Calculated properties

Crystal & Space group & System & Theory & Remark & Result & expt. \\
\hline
platinum oxide (Pt3O4) & Pm-3n, cubic & - & DFT-r2SCAN & - & volume 12.5 Å³/atom & - \\
Ga4Al2AsSb5 & P1, triclinic & neutral Sb_Al defect (site 2 of 2), 36-site supercell, all Δμ = 0 relative to the elemental phases & DFT-HSE06 & doubtful: it includes the strain energy of another functional's geometry & defect formation energy 2.33 eV & - \\
manganese iron sulfide (MnFeS3) & P21/m, monoclinic & - & HSEsol & - & largest spin moment on one atom 3.492 μB & - \\
C15 TaV2 & - & Ru_V defect, on 1 of 16 sublattice sites & DFT-r2SCAN & - & density of states within about 0.4 eV of the Fermi level 1.097 states/eV per atom & - \\
pseudobrookite MgTi2O5 & - & P_O defect (next to 1 Mg and 3 Ti), on 1 of 30 sublattice sites & HLE16 & - & calculated widest gap near the Fermi level 1.222 eV; calculated gap between filled and empty levels 1.222 eV & undoped MgTi2O5 (pseudobrookite, Cmcm): band gap = 3.4 eV \\
Ca3Mg4 intermetallic & I4/mmm, tetragonal & (101) facet, 3.7 Å thick film & WC & doubtful: it includes the strain energy of another functional's geometry & surface energy 0.76 J/m2 & - \\
gallium tin telluride (Ga2SnTe) & I-42d, tetragonal & (110) facet, 13.1 Å thick film & PET-OMat-S (machine-learned potential) & - & surface energy 0.36 J/m2 & - \\
La2Se2HF & P-6m2, hexagonal & neutral Vac_La defect (next to 3 F), supercell of 24 atoms & DFT-HSE06 & - & calculated gap between filled and empty levels 0.067 eV & - \\
tantalum tungsten molybdenum carbide (TaW2Mo3C3) & Cm, monoclinic & neutral Vac_Mo defect (site 2 of 3), 27-site supercell, all Δμ = 0 relative to the elemental phases & DFT-PBEsol & - & defect formation energy 2.88 eV & - \\
(100) Y5CS5 surface & C2/m, monoclinic & 17.2 Å thick film & DFT-HSE06 & - & density of states within about 0.2 eV of the Fermi level 0.218 states/eV per atom & - \\
AlB2-type MgB2 & P6/mmm & Mo substituting for Mg, 1 in 8 & MACE-MPA-0 (machine-learned potential) & - & substitution energy -1.17 eV & - \\
barium gallium silicide (BaGa2Si2) & Cmcm, orthorhombic & (100) facet, 8.5 Å thick film & r2SCAN+SOC & - & surface energy 0.76 J/m2 & - \\